First-principles data

formula  symmetry  theory  longitudinal speed of sound in a polycrystal [km/s]  transverse speed of sound in a polycrystal [km/s]  elastic Debye temperature [K]  experiment
orthorhombic Ir1 La1 Ni1  #74  DFT (PBEsol)  4.189  1.972  256.3  -
half-Heusler TaIrSn  -  PET-OMat-S (machine-learned potential)  4.546  2.253  276.7  -
cubic Ga4 Ir3 Ru1  #229  DFT-LDA  5.182  2.610  367.2  -
NaCl-type NaBr  -  DFT (PBEsol)  3.401  1.928  215.2  longitudinal speed of sound 3.355 km/s (rock salt, 295 K, Hill average of single-crystal elastic constants, ultrasonic pulse), transverse speed of sound 1.912 km/s (rock salt, 300 K, Hill average of single-crystal elastic constants, ultrasonic pulse), Debye temperature 225 K (cubic, single crystal)